Simulation summary

| Crystal | Case | Theory | Remark | Result |
|---|---|---|---|---|
| gas-phase reaction BH2(SiMe3) → BH + SiHMe3 | - | r²SCAN-D4//PBE0-D3(BJ) | not checked against measurements; the program warned about an electronic state | reaction enthalpy at 298 K 336.5 kJ/mol |
| adsorbed CH₃CHCHC on Al-terminated RuAl(100) | - | r²SCAN+rVV10//rev-vdW-DF2 | the same calculation in rev-vdW-DF2 missed its lab check | formation energy (against CH4(g) and H2(g)) 4.84 eV |
| the reaction SiCl2CH3* → SiClCH3* + Cl* on Si-terminated TiSi(210) (axes b < c < a) | - | optB88-vdW//rev-vdW-DF2 | the same calculation in rev-vdW-DF2 missed its lab check | activation barrier from the adsorbed reactant 0.11 eV |
| gas-phase reaction Nb(OMe)5 → NbH(OMe)4 + HCHO | - | ωB97M(2)//PBE0-D3(BJ) | not checked against measurements | reaction enthalpy at 298 K 207.0 kJ/mol |
| Ti-N bond-breaking reaction in wet etching of an oxidized titanium nitride surface (modeled as the cluster Ti(OH)₃-NHTi(OH)₃) by aqueous HCl | 3 more waters included explicitly, 1 mol dm⁻³ etchant with its components already associated, metal first takes up the new ligand | LC-ωPBE-D3(BJ)/SMD//B3LYP-D4 | this method missed its lab check; the metal has fewer neighbors than in many solids, so may react far more easily than its film; the metal may hold too few waters; ωB97M-V's barriers on metals are below measured ones; forms with a further bridge, which can be much lower, were left out | Gibbs energy barrier at 25 °C (largest rise from the reactants or any minimum reached first) 32.6 kJ/mol; log10 of the Eyring rate per bond in s⁻¹ (25 °C, 1 mol/L of preassociated etchant) 7.1 |
| rutile (TiO₂) | substitutional Fe impurity at the Ti site (Fe(Ti)), charge 0, spin 2, about D2h symmetry, nucleus: O with 2 Ti at 1.88 to 1.89 Å and 1 Fe at 2.05 Å, 2.05 Å from the atom with the most spin, mean of 2 alike | HSE06 hybrid DFT | - | isotropic ¹⁷O hyperfine coupling a -17.5 MHz; axial ¹⁷O hyperfine coupling b (A∥ = a + 2b) -2.72 MHz; quadrupole coupling eQVzz/h of ¹⁷O -2.19 MHz; field-gradient asymmetry η 0.57; net spin on the atom (in its Voronoi cell) 0.077 electrons; net s spin on the atom (in its PAW sphere) 0.008 electrons |
| SiClN(C(CH₃)(NCH₃))(CH₃) adsorbed on a silicon-terminated CoSi₂(111) slab | - | rev-vdW-DF2 | - | shortest bond from adsorbate N to surface Si 1.91 Å; shortest bond from adsorbate Si to surface Co 2.18 Å; shortest bond from adsorbate Si to surface Si 2.31 Å; longest C-N bond length within the adsorbate 1.47 Å; C-C bond length within the adsorbate 1.50 Å; N-Si bond length within the adsorbate 1.82 Å |
| ionization equilibrium [TeOF₃(OH)₂]⁻ ⇌ H⁺ + [TeO₂F₃(OH)]²⁻ in water | - | PBE0-D3(BJ)/SMD//B3LYP-D4 with 12 explicit outer waters | the same calculation in ωB97M-V/SMD missed its lab check; the method's mean absolute error on like measurements is 2.2 log units | pKa at 25 °C 5.5 |